Pt₂CoPdNi₄Si₄ [Amm2]
functional: PET-OMat-S (machine-learned potential)
ΔEf: -0.59 eV atom⁻¹

Hf₂ScN [P6₃/mmc], +3% biaxial strain in the (10-10) plane
functional: PBEsol
calculated bandgap energy: 0.00 eV

Lu2TaN3O [Immm]
functional: MACE-MPA-0 (machine-learned potential)
ΔEf: -1.75 eV atom⁻¹

MnCuZn₆ [P4/mmm], +2% biaxial strain in the (001) plane
functional: r2SCAN
density of states within about 0.2 eV of the Fermi energy: 0.252 states/eV per atom
spin polarisation of the electronic states near the Fermi level: -18.98 %
maximum atom-resolved spin moment: 3.725 μB